Computed values

K2MnGeF6 in R-3, +1% biaxial strain in the (0001) plane by HSE06 → volume per atom 16 Å^3/atom
Ag2Cu9Eu in P63/mmc by PBE+U → largest local spin magnetic moment μ_spin 6.700 μB
Ga2SeTe in P63mc by rev-vdW-DF2 → volume per atom 28 Å^3/atom
InGa7Se5S3 in P3m1, -1.5% biaxial strain in the (0001) plane by r2SCAN+D3(BJ) → theoretical lowest direct bandgap 1.787 eV
LaO6Sc3 in Imm2 by r2SCAN → theoretical lowest direct bandgap 4.144 eV
Se7TeV2Zr2 in Pm by HSE06+D3(BJ) → largest local spin magnetic moment μ_spin 1.776 μB
Ru9ScY2 in R-3m by r2SCAN → volume per atom 17 Å^3/atom
Co2GaNi in P4/mmm, constrained to the Pt2NiGa lattice by r2SCAN → magnetic moment 1.0 μ_B/atom
Ge4HfMo2Nb3 in Amm2 by r2SCAN+rVV10 (remark: doubtful: it includes the strain energy of another functional's geometry) → enthalpy of formation -0.4 eV per atom
Hf2TiSe3Te3 in Cm by r2SCAN+rVV10 → volume per atom 27 Å^3/atom
2H delafossite AlCuO2, +0.8% strain applied along the [11-20] axis by PBEsol → CBM effective mass 0.67 m_0
AgAl3Cu3 in I4mm by r2SCAN+SOC → volume per atom 14 Å^3/atom
C5H8N4O4 in Cc, at 6 GPa by DSH → theoretical E_g 6.6 eV
Al4As3Sb in R3m, +2% strain applied along the [0001] axis by N12 → reciprocal of the direction-averaged inverse hole effective mass 0.252 m_0, strain energy per atom 3.247 meV/atom, applied uniaxial stress (σ > 0 for tension) 2.410 GPa
C6Ta3Ti2W in P-3m1 by PBEsol → lowest q = 0 optical phonon frequency ν_opt (minus sign if imaginary) 80.21 cm^-1
BGa3N3P in Cm, at 9 GPa by PBEsol → volume per atom 11 Å^3/atom